Calculated properties

Q: What does r²SCAN+rVV10 give for Fe2NbIn [Fm-3m, #225]?
A: The net magnetization is 0.0 Bohr magnetons per atom.

Q: What does HSE give for Ca3GeN3 [R-3, #148]?
A: The net magnetization is 0.0 Bohr magnetons per atom.

Task: estimate the r²SCAN result for BiNb2Se4 [R-3m, #166].
Answer: net magnetization 0.0 Bohr magnetons per atom

Q: What does GGA-PBE give for LuZn2Al [Fm-3m, #225]?
A: The net magnetization is 0.0 Bohr magnetons per atom.

Q: What does r²SCAN give for Ba2CaTi3O9 [Pmm2]?
A: The net magnetization is 0.0 Bohr magnetons per atom.

Task: estimate the r²SCAN+rVV10 result for Ta4VRu3 [P4/mmm, #123].
Answer: net magnetization 0.0 Bohr magnetons per atom

Task: estimate the PBE0 result for Li9Cr2F15 [Cm].
Answer: net magnetization 0.2 Bohr magnetons per atom

Q: What does r²SCAN give for Cs2OsO4F2 [Cmc21]?
A: The net magnetization is 0.0 Bohr magnetons per atom.

Task: estimate the r²SCAN result for Li3BaCu2Si2 [R-3m, #166].
Answer: net magnetization 0.0 Bohr magnetons per atom

Q: What does GGA-PBEsol give for SrYS2 [R-3m, #166]?
A: The net magnetization is 0.0 Bohr magnetons per atom.

Q: What does r²SCAN give for Ni3Pd3Ge2As [P-62m, #189]?
A: The net magnetization is 0.0 Bohr magnetons per atom.

Task: estimate the HSE06+D3 result for PtSbAs [P213].
Answer: net magnetization 0.0 Bohr magnetons per atom

Task: estimate the GGA-PBE result for Li2InGa2 [R-3m, #166].
Answer: net magnetization 0.0 Bohr magnetons per atom

Task: estimate the r²SCAN result for GdWH8 [I4mm, #107].
Answer: net magnetization 0.8 Bohr magnetons per atom

Task: estimate the GGA-PBEsol result for Hf2TcH [I-4m2, #119].
Answer: net magnetization 0.0 Bohr magnetons per atom

Q: What does r²SCAN give for ZrBe2 [P6/mmm, #191]?
A: The net magnetization is 0.0 Bohr magnetons per atom.

Q: What does r²SCAN give for Na2SrZnSb2 [Pmc21, #26]?
A: The net magnetization is 0.0 Bohr magnetons per atom.

Task: estimate the r²SCAN+rVV10 result for beta-zirconium diiodide.
Answer: net magnetization 0.0 Bohr magnetons per atom

Task: estimate the r²SCAN result for cesium osmiamate [C2/m, #12].
Answer: net magnetization 0.0 Bohr magnetons per atom

Q: What does r²SCAN give for LiCaAuSn [F-43m]?
A: The net magnetization is 0.0 Bohr magnetons per atom.

Task: estimate the r²SCAN+rVV10 result for RaCaBi [I4/mmm, #139].
Answer: net magnetization 0.0 Bohr magnetons per atom

Q: What does r²SCAN+rVV10 give for RbTlCl2 [R-3m, #166]?
A: The net magnetization is 0.0 Bohr magnetons per atom.

Task: estimate the r²SCAN+U result for MgCrF6 [R-3].
Answer: net magnetization 0.2 Bohr magnetons per atom

Task: estimate the r²SCAN result for anticotunnite magnesium silicide.
Answer: net magnetization 0.0 Bohr magnetons per atom